| formula | theory | remark | result |
|---|---|---|---|
| rhombohedral SrSn₂As₂(0001)/hexagonal Mg(0001) stack, fit 2 | r2SCAN+rVV10 | - | interfacial work of separation 0.560 J/m²; shortest film–substrate distance 2.92 angstrom; contact potential Vc -0.0481 eV |
| P4/mmm TiAl(110) on Cmc21 SrBi2Ta2O9(100) | r2SCAN+rVV10 | this method failed a lab check: work of separation | interfacial work of separation 3.28 J/m² |
| P-4m2 AlInP2(100) [zincblende (110)] on Pnma Ca3AsN(001), fit 2 | r2SCAN+rVV10 | - | interfacial work of separation 1.44 J/m²; shortest film–substrate distance 1.83 angstrom; dipole potential step across the interface 3.79 eV |
| hexagonal WSe₂(0001)/cubic Ag₂MoO₄(111) stack | r2SCAN+rVV10 | - | interfacial work of separation 0.536 J/m²; shortest film–substrate distance 2.49 angstrom; dipole potential step across the interface -1.81 eV |
| orthorhombic BiF₃(010)/cubic K₂PdCl₆(100) stack | r2SCAN+rVV10 | - | interfacial work of separation 0.206 J/m²; shortest film–substrate distance 2.75 angstrom; dipole potential step across the interface 0.452 eV |
| hexagonal CdSe(101̄0)/tetragonal RbAgO(110) stack | r2SCAN+rVV10 | - | interfacial work of separation 0.348 J/m²; shortest film–substrate distance 2.18 angstrom; dipole potential step across the interface 1.26 eV |
| cubic Ar(110)/rhombohedral BaB₂O₄(112̄0) stack | r2SCAN+rVV10 | - | interfacial work of separation 0.162 J/m²; shortest film–substrate distance 3.18 angstrom; dipole potential step across the interface -0.0172 eV |
| orthorhombic GeAsSe(001)/rhombohedral Ga₂O₃(011̄2) stack | r2SCAN+rVV10 | - | interfacial work of separation 0.527 J/m²; shortest film–substrate distance 2.74 angstrom; dipole potential step across the interface -0.936 eV |
| trigonal La₂O₃(011̄1)/tetragonal Sm₂O₂Te(101) stack | r2SCAN+rVV10 | - | interfacial work of separation 1.35 J/m²; shortest film–substrate distance 2.25 angstrom; dipole potential step across the interface 0.0983 eV |
| Ta(110)/HfN(001) (rock salt structure) | r2SCAN+rVV10 | - | interfacial work of separation 3.31 J/m²; interfacial work of adhesion (bounded above by 2γ of the metal) 3.31 J/m²; θc 81.0 deg; interlayer distance at the interface 2.23 angstrom |
| orthorhombic GaO₂H(100)/orthorhombic InS(010) stack | r2SCAN+rVV10 | - | interfacial work of separation 0.765 J/m²; shortest film–substrate distance 2.24 angstrom; dipole potential step across the interface -1.19 eV |
| tetragonal BaWO₄(001)/monoclinic BiSe₂(100) stack | r2SCAN+rVV10 | - | interfacial work of separation 0.440 J/m²; shortest film–substrate distance 2.38 angstrom; dipole potential step across the interface -0.922 eV |
| cubic LiI(100)/orthorhombic BaGeO₃(001) stack | r2SCAN+rVV10 | - | interfacial work of separation 0.521 J/m²; shortest film–substrate distance 1.82 angstrom; dipole potential step across the interface 1.15 eV |
| cubic Ag(110)/tetragonal Cu₂S(101) stack | r2SCAN+rVV10 | this method failed a lab check: work of separation | interfacial work of separation 1.31 J/m² |
| P4/mmm BaNb7O9(001) on I41/amd Mo2N(001) | r2SCAN+rVV10 | - | interfacial work of separation 3.05 J/m²; shortest film–substrate distance 2.10 angstrom; contact potential Vc -0.590 eV |
| cubic V(100)/tetragonal Mg₂NF(001) stack | r2SCAN+rVV10 | this method failed a lab check: work of separation | interfacial work of separation 2.43 J/m² |